{"compound": "4H-SiC", "system": "silicon-site cadmium, polytype 4H, site Si_h, q = -2, N_def = 1E20 cm^-3, T = 300 K, BTE-RTA, carrier scattering excluded", "method": "PBEsol (partly with r2SCAN force constants) + T-matrix and Boltzmann transport", "remark": "the same calculation in r2SCAN missed its lab check on dopants that give free carriers; the defect's scattering is probably a little low; from a small supercell, whose images affect the defect strongly", "phonon frequency (below which 50% of the heat is carried) [THz]": 2.6, "phonon mean free path (below which 50% of the heat is carried) [nm]": 570}
{"compound": "B1 N1", "space_group": "F-43m, No. 216", "system": "boron-site chromium, within the relaxation time approximation at 300 K, 1 × 10^20 defects per cm^3, each with charge +1 and 2 unpaired electrons, no scattering by free carriers", "method": "HSE06 (partly with r2SCAN force constants) + T-matrix and Boltzmann transport", "remark": "the same calculation in r2SCAN missed its lab check on dopants that give free carriers; the defect's scattering is probably a little low; leaves out scattering by the defect's spin or reorientation; from a small supercell, whose images affect the defect strongly", "phonon frequency (below which 50% of the heat is carried) [THz]": 11, "phonon mean free path (below which 50% of the heat is carried) [nm]": 110}